| Compound | Theory | Shortest distance to an O atom at the transition state of the lowest-barrier hop [Å] | zTS − z_top(clean) for the lowest-barrier hop [Å] | Bader charge at the saddle point of the lowest-barrier hop [e] | Magnitude of the Hirshfeld atomic spin population N↑ − N↓ of the adatom at the easiest hop's saddle point [μB] |
|---|---|---|---|---|---|
| a single Ir adatom on bare wurtzite ZnO(10-10) | r²SCAN+rVV10 | 1.84 | 1.15 | 0.04 | 0.86 |